Calculated properties

Formula; Space group; Functional; Remark; Result
TbAgPb; P6_3mc; r2SCAN with spin–orbit coupling; The undoped crystal's own electrons and holes change the coefficient by 10 μV/K or more up to 10²⁰ per cm³ at 300 K, up to 10²⁰ at 600 K and up to 10²¹ at 900 K, and the second set's often at heavier doping and lower temperature too. Those values, of which some even have their sign reversed, hang on the overlap, and on giving electrons and holes the same relaxation time. r2SCAN can close a real gap. In the DFT code and without spin-orbit coupling, HSE06 gives these bands no gap; "intrinsic carrier density at 300 K 3.5e+20 cm⁻³; intrinsic carrier density at 600 K 3.8e+20 cm⁻³; intrinsic carrier density at 900 K 4.4e+20 cm⁻³"
TiIrZnAl; F-43m; r2SCAN with spin–orbit coupling; The undoped crystal's own electrons and holes change the coefficient by 10 μV/K or more up to 10¹⁹ per cm³ at 600 K and up to 10²⁰ at 900 K, and the second set's often at heavier doping and lower temperature too. Those values hang on the gap, and on giving electrons and holes the same relaxation time. HSE06 gives these bands a gap of 0.71 eV; "intrinsic carrier density at 300 K 5.3e+16 cm⁻³; intrinsic carrier density at 600 K 7.6e+18 cm⁻³; intrinsic carrier density at 900 K 5.5e+19 cm⁻³"
Cu2InAlS4; I-42m; r2SCAN with spin–orbit coupling; The undoped crystal's own electrons and holes change the coefficient by 10 μV/K or more up to 10¹⁸ per cm³ at 900 K, and the second set's often at heavier doping and lower temperature too. Those values hang on the gap, and on giving electrons and holes the same relaxation time. r2SCAN usually makes a gap too narrow. HSE06 gives these bands a gap of 1.75 eV; "intrinsic carrier density at 600 K 8.5e+15 cm⁻³; intrinsic carrier density at 900 K 3.2e+17 cm⁻³"
Cu2HgSnTe3S; Cm; HSE06 with spin–orbit coupling; -; "intrinsic carrier density at 300 K 2.5e+16 cm⁻³; intrinsic carrier density at 600 K 1.1e+18 cm⁻³; intrinsic carrier density at 900 K 5.3e+18 cm⁻³"
TbAuGe; P6_3mc; r2SCAN with spin–orbit coupling; The undoped crystal's own electrons and holes change the coefficient by 10 μV/K or more up to 10²⁰ per cm³ at 300 K, up to 10²⁰ at 600 K and up to 10²⁰ at 900 K, and the second set's often at heavier doping and lower temperature too. Those values, of which some even have their sign reversed, hang on the overlap, and on giving electrons and holes the same relaxation time. r2SCAN can close a real gap. In the DFT code and without spin-orbit coupling, HSE06 gives these bands no gap; "intrinsic carrier density at 300 K 1.8e+20 cm⁻³; intrinsic carrier density at 600 K 2.4e+20 cm⁻³; intrinsic carrier density at 900 K 3.3e+20 cm⁻³"
Cu2HgGeSeS3; Cm; r2SCAN with spin–orbit coupling; The undoped crystal's own electrons and holes change the coefficient by 10 μV/K or more up to 10¹⁸ per cm³ at 300 K, up to 10¹⁹ at 600 K and up to 10²⁰ at 900 K, and the second set's often at heavier doping and lower temperature too. Those values, of which some even have their sign reversed, hang on the gap, and on giving electrons and holes the same relaxation time. r2SCAN usually makes a gap too narrow. HSE06 gives these bands a gap of 0.95 eV; "intrinsic carrier density at 300 K 6.6e+16 cm⁻³; intrinsic carrier density at 600 K 2e+18 cm⁻³; intrinsic carrier density at 900 K 8.8e+18 cm⁻³"
ThReB4; Cmmm; HSE06 with spin–orbit coupling; -; "intrinsic carrier density at 300 K 1.6e+21 cm⁻³; intrinsic carrier density at 600 K 1.6e+21 cm⁻³; intrinsic carrier density at 900 K 1.7e+21 cm⁻³"
WTe2; R3m; HSE06 with spin–orbit coupling; -; "intrinsic carrier density at 600 K 8.2e+15 cm⁻³; intrinsic carrier density at 900 K 3.8e+17 cm⁻³"
FeB-type HfSi; -; r2SCAN with spin–orbit coupling; The undoped crystal's own electrons and holes change the coefficient by 10 μV/K or more up to 10²¹ per cm³ at 300 K, up to 10²¹ at 600 K and up to 10²¹ at 900 K, and the second set's often at heavier doping and lower temperature too. Those values, of which some even have their sign reversed, hang on the overlap, and on giving electrons and holes the same relaxation time. HSE06 gives these bands no gap; "intrinsic carrier density at 300 K 5.3e+20 cm⁻³; intrinsic carrier density at 600 K 6.2e+20 cm⁻³; intrinsic carrier density at 900 K 7.8e+20 cm⁻³"
Sr2BiGaO6; I4/m; r2SCAN with spin–orbit coupling; The undoped crystal's own electrons and holes change the coefficient by 10 μV/K or more up to 10¹⁹ per cm³ at 900 K, and the second set's often at heavier doping and lower temperature too. Those values hang on the gap, and on giving electrons and holes the same relaxation time. r2SCAN usually makes a gap too narrow. HSE06 gives these bands a gap of 1.80 eV; "intrinsic carrier density at 600 K 8.1e+15 cm⁻³; intrinsic carrier density at 900 K 3.9e+17 cm⁻³"
Cu2ZrTe3; C2/m; r2SCAN with spin–orbit coupling; The undoped crystal's own electrons and holes change the coefficient by 10 μV/K or more up to 10¹⁹ per cm³ at 300 K, up to 10²⁰ at 600 K and up to 10²⁰ at 900 K, and the second set's often at heavier doping and lower temperature too. Those values, of which some even have their sign reversed, hang on the overlap, and on giving electrons and holes the same relaxation time. r2SCAN can close a real gap. HSE06 gives these bands a gap of 0.19 eV; "intrinsic carrier density at 300 K 3.1e+19 cm⁻³; intrinsic carrier density at 600 K 5.9e+19 cm⁻³; intrinsic carrier density at 900 K 1e+20 cm⁻³"
orthorhombic Sr2Ge; Pnma; r2SCAN with spin–orbit coupling; The undoped crystal's own electrons and holes change the coefficient by 10 μV/K or more up to 10¹⁸ per cm³ at 600 K and up to 10¹⁹ at 900 K, and the second set's often at heavier doping and lower temperature too. Those values, of which some even have their sign reversed, hang on the gap, and on giving electrons and holes the same relaxation time. r2SCAN usually makes a gap too narrow. HSE06 gives these bands a gap of 0.82 eV; "intrinsic carrier density at 600 K 8.7e+16 cm⁻³; intrinsic carrier density at 900 K 1.8e+18 cm⁻³"
NaCl-type TbP; -; r2SCAN with spin–orbit coupling; The undoped crystal's own electrons and holes change the coefficient by 10 μV/K or more up to 10²⁰ per cm³ at 300 K, up to 10²¹ at 600 K and up to 10²¹ at 900 K, and the second set's often at heavier doping and lower temperature too. Those values, of which some even have their sign reversed, hang on the overlap, and on giving electrons and holes the same relaxation time. r2SCAN can close a real gap. In the DFT code and without spin-orbit coupling, HSE06 gives these bands no gap; "intrinsic carrier density at 300 K 3e+20 cm⁻³; intrinsic carrier density at 600 K 3.2e+20 cm⁻³; intrinsic carrier density at 900 K 3.5e+20 cm⁻³"
SrAg2GeS4; I222; HSE06 with spin–orbit coupling; -; intrinsic carrier density at 900 K 3.5e+15 cm⁻³
In2SnS; I-42d; HSE06 with spin–orbit coupling; -; "intrinsic carrier density at 300 K 2.8e+16 cm⁻³; intrinsic carrier density at 600 K 9.2e+17 cm⁻³; intrinsic carrier density at 900 K 4e+18 cm⁻³"
BaAuSeF; Cmme; r2SCAN with spin–orbit coupling; -; intrinsic carrier density at 900 K 9.9e+14 cm⁻³
Bi3ScO7; C222_1; r2SCAN with spin–orbit coupling; The undoped crystal's own electrons and holes change the coefficient by 10 μV/K or more up to 10²⁰ per cm³ at 300 K, up to 10²¹ at 600 K and up to 10²¹ at 900 K, and the second set's often at heavier doping and lower temperature too. Those values, of which some even have their sign reversed, hang on the overlap, and on giving electrons and holes the same relaxation time. r2SCAN can close a real gap. HSE06 gives these bands a gap of 0.12 eV; "intrinsic carrier density at 300 K 6.5e+19 cm⁻³; intrinsic carrier density at 600 K 1.8e+20 cm⁻³; intrinsic carrier density at 900 K 4.1e+20 cm⁻³"
Bi8Se9; R-3m; HSE06 with spin–orbit coupling; -; "intrinsic carrier density at 300 K 5.9e+19 cm⁻³; intrinsic carrier density at 600 K 9.1e+19 cm⁻³; intrinsic carrier density at 900 K 1.3e+20 cm⁻³"
CuNbS3; Pnma; HSE06 with spin–orbit coupling; -; "intrinsic carrier density at 600 K 1.7e+16 cm⁻³; intrinsic carrier density at 900 K 8e+17 cm⁻³"
KCu2NbS4; Ama2; r2SCAN with spin–orbit coupling; -; intrinsic carrier density at 900 K 4.5e+15 cm⁻³
Zr2Pt2AlSb; I-42d; r2SCAN with spin–orbit coupling; The undoped crystal's own electrons and holes change the coefficient by 10 μV/K or more up to 10¹⁸ per cm³ at 900 K, and the second set's often at heavier doping and lower temperature too. Those values hang on the gap, and on giving electrons and holes the same relaxation time. HSE06 gives these bands a gap of 1.33 eV; "intrinsic carrier density at 600 K 5.4e+15 cm⁻³; intrinsic carrier density at 900 K 4.2e+17 cm⁻³"
Zr2FePtSb2; I-42d; HSE06 with spin–orbit coupling; -; intrinsic carrier density at 900 K 4.5e+16 cm⁻³
chalcopyrite AgGaS2; I-42d; r2SCAN with spin–orbit coupling; -; intrinsic carrier density at 900 K 3.5e+15 cm⁻³
PtSnS4; P2/m; HSE06 with spin–orbit coupling; -; intrinsic carrier density at 900 K 2.9e+15 cm⁻³
Ag3VSe3S; R3m; HSE06 with spin–orbit coupling; -; intrinsic carrier density at 900 K 4.2e+16 cm⁻³
AgSnVO5; C2/c; r2SCAN with spin–orbit coupling; "The undoped crystal's own electrons and holes change the coefficient by 10 μV/K or more up to 10¹⁸ per cm³ at 900 K, and the second set's often at heavier doping and lower temperature too. Those values hang on the gap, and on giving electrons and holes the same relaxation time. r2SCAN usually makes a gap too narrow. HSE06 gives these bands a gap of 2.76 eV; The holes are so heavy that they may hop rather than move in bands, which the calculation assumes"; intrinsic carrier density at 900 K 3.6e+16 cm⁻³
BiTe; P-3m1; HSE06 with spin–orbit coupling; -; "intrinsic carrier density at 300 K 2.6e+19 cm⁻³; intrinsic carrier density at 600 K 6.4e+19 cm⁻³; intrinsic carrier density at 900 K 1.1e+20 cm⁻³"
TaFeP; Pnma; r2SCAN with spin–orbit coupling; The undoped crystal's own electrons and holes change the coefficient by 10 μV/K or more up to 10²¹ per cm³ at 300 K, up to 10²¹ at 600 K and up to 10²¹ at 900 K, and the second set's often at heavier doping and lower temperature too. Those values, of which some even have their sign reversed, hang on the overlap, and on giving electrons and holes the same relaxation time. r2SCAN can close a real gap. HSE06 gives these bands no gap; "intrinsic carrier density at 300 K 1.1e+21 cm⁻³; intrinsic carrier density at 600 K 1.2e+21 cm⁻³; intrinsic carrier density at 900 K 1.5e+21 cm⁻³"
BiTeSe3; P21/m; HSE06 with spin–orbit coupling; -; "intrinsic carrier density at 300 K 2.6e+21 cm⁻³; intrinsic carrier density at 600 K 2.6e+21 cm⁻³; intrinsic carrier density at 900 K 2.6e+21 cm⁻³"
Ca2Zn2As3; C2/m; HSE06 with spin–orbit coupling; -; "intrinsic carrier density at 600 K 2.4e+16 cm⁻³; intrinsic carrier density at 900 K 6.4e+17 cm⁻³"
omeiite (OsAs2); Pnnm; r2SCAN with spin–orbit coupling; The undoped crystal's own electrons and holes change the coefficient by 10 μV/K or more up to 10¹⁸ per cm³ at 600 K and up to 10¹⁹ at 900 K, and the second set's often at heavier doping and lower temperature too. Those values, of which some even have their sign reversed, hang on the gap, and on giving electrons and holes the same relaxation time. r2SCAN usually makes a gap too narrow. HSE06 gives these bands a gap of 1.20 eV; "intrinsic carrier density at 600 K 1.9e+17 cm⁻³; intrinsic carrier density at 900 K 4.3e+18 cm⁻³"
Sc4O4Se3; Amm2; HSE06 with spin–orbit coupling; -; intrinsic carrier density at 900 K 2.6e+16 cm⁻³